Calculated properties

DFT-r2SCAN run on orthorhombic Zr3Zn3Al (Imm2) finished: volume = 18.3 Å³/atom
DFT-r2SCAN run on orthorhombic Ca2LaPd (Pnma) finished: site moments (La) = 0.10 μB